DFT (r2SCAN) run on NaCuUSe3 (Cmcm, No. 63) finished: electron effective mass along the c axis = 1.2 m_e, a-axis electron effective mass = 4.3 m_e, electron m* (∥ b) = 16 m_e
DFT (r2SCAN) run on monoclinic potassium chlorate finished: conduction-band effective mass 7° off the bc-plane normal = 1.6 m_e, electron m* (∥ b) = 2.0 m_e, effective mass of electrons at an angle of 7° to the crystallographic c axis = 4.0 m_e
r²SCAN+rVV10 run on CsBr4Cl (I4_1/amd, No. 141) finished: in-plane electron effective mass m*ab = 0.17 m_e
DFT (r2SCAN) run on Ba2V2OSe2F2 (I4/mmm, No. 139) finished: in-plane electron effective mass m*ab = 0.40 m_e, electron effective mass along the c axis = 1.1 m_e
r²SCAN+rVV10 run on Cs3BaPb2Cl9 (P-3m1, No. 164) finished: in-plane electron effective mass m*ab = 0.55 m_e, electron effective mass along the c axis = 0.90 m_e
r²SCAN+U+rVV10 run on WSF4 (Pca2_1, No. 29) finished: a-axis electron effective mass = 12 m_e, electron effective mass along the c axis = 14 m_e, electron m* (∥ b) = 18 m_e
r²SCAN+rVV10 run on FrLuMnSe3 (Cmcm) finished: electron effective mass along the c axis = 1.2 m_e, a-axis electron effective mass = 1.9 m_e, electron m* (∥ b) = 32 m_e
r²SCAN+rVV10 run on C16H14CdN6S4 (P-1, No. 2) finished: conduction-band effective mass at 15° to the b direction = 4.8 m_e, electron effective mass at 18° from the normal to the ab plane = 11 m_e